Simulation summary

crystal & symmetry & theory & remark & formation energy per atom [eV atom⁻¹] & measured \\
\hline
V$_{4}$GaSnC$_{2}$ & P$\bar{6}$m2, no. 187 & r2SCAN+SOC & - & -0.5 & - \\
NbMnPt2 & I4/mmm & RPA@PBEsol & not the ground state; doubtful: it includes the strain energy of another functional's geometry & -0.6 & - \\
MgCd$_{3}$S$_{2}$Se$_{2}$ & R3m, no. 160 & AM05 & - & -0.7 & - \\
PbSb$_{2}$SnO$_{6}$ & R3, no. 146 & DFT (PBEsol) & - & -1.3 & - \\
Al4PAsSb2 & R3m & mBEEF & - & -0.4 & - \\
Ta$_{2}$C & P$\bar{3}$1m, no. 162 & r2SCAN+SOC & - & -0.7 & Ta2C (P-3m1): formation enthalpy -203 kJ/mol, or -0.7013 eV/atom (298 K) \\
InGaB$_{2}$As$_{3}$Sb & Cm, no. 8 & optB88-vdW & doubtful: it includes the strain energy of another functional's geometry & 0.1 & - \\
ordered ZnSe$_{0.25}$Te$_{0.75}$ & R$\bar{3}$m, no. 166 & OFR2 & doubtful: it includes the strain energy of another functional's geometry & -0.3 & - \\